PET-MAD-S 1.6 (machine-learned potential) run on VGeSi (I4mm) finished: formation energy = -0.18 eV atom⁻¹